- Mo(110) surface with a 1/2 ML (2×1) oxygen overlayer in threefold sites, surface Mo atom (bonded to O and 10 Mo, and to C and Ru of the adsorbate; 1.2 Å below the adsorbate-free surface's top heavy atom; one of 2 alike) beside reacted tricarbonyl(2,3-dimethylbutadiene)ruthenium (split into C8H10O2Ru (on Mo and O) and CO (on Mo)), areal coverage of 0.89 per square nanometer: r²SCAN on r²SCAN+rVV10 geometries (remark: other products may be lower) ground-state QTAIM charge of Mo 0.44 e, net Bader charge of the core-ionized molybdenum atom, core-hole charge included -0.04 e, max–min spread in initial-state Mo 3d5/2 chemical shifts among like atoms 0.17 eV